Calculated properties

Within DFT-r2SCAN, ScCmGe2O7 (space group C2) is found to have a convex hull distance ΔE_hull of 5 meV/atom, a cohesive energy of 5.95 eV atom⁻¹, a density ρ of 6.17 g/cm³, a net magnetisation of 7 μB per formula unit and a formation energy per atom including spin-orbit coupling of -2.716 eV atom⁻¹.